First-principles data

amorphous GaZnO_x (Ga/Zn = 1/2), O atom (bonded to 1 Ga and 3 Zn at 1.85 to 2.08 Å), pristine structure from quench run 6; LAK on r2SCAN geometries (remark: such values missed their lab check; a learned potential made the glass); ¹⁷O QCC (C_Q): -1.94 MHz
rutile cell of 16 TiO2 formula units in which 1 Y and 1 Sb occupy Ti sites, most stable of the configurations tested, unstressed, monoclinic Cm, axes as in ideal rutile with a ≤ b; LDA (remark: not checked against measurements; the rutile cell can't hold a distortion that may lower it); lattice parameter along the a axis: 4.585 Å; lattice constant b: 4.585 Å; c-axis length: 2.969 Å; cell volume per formula unit: 31.21 Å^3; largest departure of a unit-cell angle from 90°: 0.5 deg
the gas-phase ligand exchange Ga(C2H5)3 + GeH4 → GaH(C2H5)2 + GeH3CH2CH3; ωB97X-D3(BJ); length of the reacting Ga–C bond in the first reactant: 1.98 Å; MBO of the reacting Ga–C bond in reactant 1: 1.01; q(Ga) (Hirshfeld, reactant 1): 0.50 e; reacting Ge-H bond distance in reactant 2: 1.53 Å; Ge-H Mayer BO (reacting bond, reactant 2): 0.96; Hirshfeld charge at the Ge center of the second reactant: 0.24 e
wurtzite GaN (P63mc), In at the Ga position complexed with a Be interstitial defect, q = +2, point group Cs; RPBE at r2SCAN's lattice; mean separation of the defect's beryllium atom from 3 neighbouring nitrogen atoms: 1.667 Å
SiO2/Si(110) interface, O atom (bonded to 2 Si at 1.61 to 1.62 Å with an angle of 138°; 2.2 Å from the defect's centre; 1.8 Å into the amorphous SiO2 from the interface) at a Si dangling bond (backed by two O and one Si) with added Cl (charge 0; 1.8 Å into the amorphous SiO2 from the interface) in a stack; HSE06 ΔSCF (remark: atoms' shifts narrowly missed their lab check; one small model of the interface); O 1s binding energy shift with respect to the same atom without the defect: 0.19 eV
Pt/Mg(0001) (single adatom, B step, triangular microfacet); transition-state theory on RPBE with r2SCAN+rVV10's prefactor (remark: the same calculation in r2SCAN+rVV10 missed its lab check on barriers; the adatom is metastable, as it's lower once it enters or rearranges the surface; the prefactor is assumed, and may be tenfold off); adatom jump rate per path on the terrace at 25 °C: 2e+09 s⁻¹; adatom jump rate per path on the terrace at 100 °C: 7.9e+09 s⁻¹; adatom jump rate per path on the terrace at 250 °C: 3.8e+10 s⁻¹; adatom jump rate per path on the terrace at 400 °C: 9.2e+10 s⁻¹
cubic B1 N1 (F-43m), vacant N site, total magnetic moment 1 μB for q = 0 and 0 μB for q = -1; DD-r2SCAN; offset ΔQ of the potential energy curve minima for charge states 0 and -1: 1.68 amu^½ Å; peak atomic displacement for the 0/-1 charge-state pair: 0.23 Å
hexagonal vanadium aluminum carbide (V2AlC) (P63/mmc), vacancy-mediated W diffusion, occupying the Al lattice site, associated with a missing Al atom; optB86b-vdW on r2SCAN geometries (remark: not checked against measurements); binding energy of the solute–vacancy pair (positive values mean binding): -0.02 eV
the reaction SiI2CH3* → SiICH3* + I* on Si-terminated ZrSi2(021) (axes c < a < b); rev-vdW-DF2; Si-I bond length in the transition state (breaking bond): 2.91 Å; magnitude of the imaginary vibrational wavenumber at the saddle point, slab kept rigid: 138 1/cm; net adsorbate charge at the transition state from Bader analysis: -0.46 e; zero-point energy contribution to the forward activation barrier: -0.02 eV
zinc blende ZnO with Li on 4.17% of the cation sites and Sc on 4.17% of the cation sites, stress-free, one quasi-random Zn44Li2Sc2O48 cell; r2SCAN+rVV10; average volume per cation: 23.46 Å^3
AlN(0001) with 75% F coverage relative to the top-layer Al sites, P atom (bonded to 3 H, and to Al of the surface) of intact adsorbed PH3, adsorbed at an areal density of 1.00/nm²; HSE06 ΔSCF on r2SCAN+rVV10 geometries (remark: its lab check passed, but had no case like this; the slab has an unscreened polarization field; the slab's own field lowers the top's lines by roughly 0.55 eV against the substrate's; a bond of the surface opens); P 2p3/2 core-level binding energy (CLBE, from the surface's pre-adsorption vacuum level, aligned to one measured peak): 137.29 eV
P42/nmc tetragonal HfO2, Tm on 6.25% of cation sites, compensating O vacancies on 1.56% of O sites, cell and ions relaxed to zero stress, single Hf30Tm2O63 SQS cell; r²SCAN (remark: not checked against measurements; the tetragonal cell has distorted in this method); shortest lattice parameter of the pseudocubic cell: 5.078 Å; pseudocubic lattice parameter bpc, with apc ≤ bpc ≤ cpc: 5.099 Å; longest pseudocubic lattice parameter: 5.184 Å